Computed values

Calculations on an added Sb atom in a-Ru50Ti50 (relaxed from the largest voids, mean over sites) with RPBE on r2SCAN geometries (remark: not checked against measurements; a learned potential made the glass) yield an E_sol vs. bulk Sb of 0.30 eV and a solution energy at the transition state of the lowest-barrier hop (bulk Sb reference) of 1.13 eV.

Calculations on Na on Si's site in Ni3Si (Pm-3m) with PBEsol on r2SCAN geometries (remark: not checked against measurements) yield a dissolution energy of Na with elemental bulk Na and Si as reference states of 4.46 eV.